DFT results

compound  system  method  remark  Zn-C bond length (min) [angstrom]  d_max(Zn–C) [angstrom]  d_min(Zn_ads–W_surf) [angstrom]  largest Zn(adsorbate)–W(surface) bond distance [angstrom]  Δz above the uppermost heavy atom of the adsorbate-free surface [angstrom]
pristine W(110)  Zn atom (bonded to 2 C, and to 4 W of the surface) of intact adsorbed ZnEt2, adsorbed at a surface density of 0.88 × 10¹⁴ per cm²  r²SCAN+rVV10  at best metastable, as a reacted form is lower  1.98  2.25  2.57  3.14  2.1